DFT results

According to DFT-PBEsol, the (100) face of Ta3Ni4 in I4/mmm (6.3 Å film) has a density of states within about 0.2 eV of the Fermi level of 1.030 states/eV per atom.
According to HSE03, the (11-20) face of ZrAuGa in P63mc (6.5 Å film) has a density of states within about 0.2 eV of the Fermi level of 0.812 states/eV per atom.
At the optB88-vdW level, the (010) face of Sr2CaGa2Ge2 in Immm (9.2 Å film) shows a density of states within about 0.2 eV of the Fermi level of 0.563 states/eV per atom.
At the DFT-r2SCAN level, the (100) face of TaVSi in P4/nmm (15.8 Å film) shows a density of states within about 0.2 eV of the Fermi level of 0.613 states/eV per atom.